{"formula": "a-Ga-Zn-O (cation ratio Ga:Zn = 1:5)", "case": "Zn atom (bonded to 4 O; 3.65 Å from the defect) at interstitial H (charge -1; as H on metal; nearest metals Zn at 1.6 Å, Zn at 1.7 Å, Zn at 3.1 Å, Zn at 3.5 Å and Ga at 3.5 Å)", "xc": "r2SCAN", "remark": "such values missed their lab check; a learned potential made the glass; usually not the lowest form at this charge; includes a lasting rearrangement of the glass", "quadrupole coupling C_Q of ⁶⁷Zn [MHz]": 17.2, "field-gradient asymmetry η": 0.74}